First-principles data

crystal  symmetry  theory  remark  result
monoclinic Sc6GaAs2S3  C2/m  r²SCAN  -  states at the Fermi level 0.28 per eV per atom
triclinic Er5V2O12  P-1  r2SCAN+U  4f levels left out  energy above hull 7 meV/atom; density 8.03 g/cm³; net moment without 4f moments 0.00 μB per formula unit
Ta2NiIr  I4/mmm  r²SCAN  -  colour CIELAB (L*) 84; colour CIELAB (a*) -3; colour CIELAB (b*) 4; colour CIELAB (C*) 5
beta-Eu2SiO4  -  r²SCAN  -  electrons per atom (filled shells, O 2p) 5.0; band centre from the valence band top (filled shells, O 2p) -6.50 eV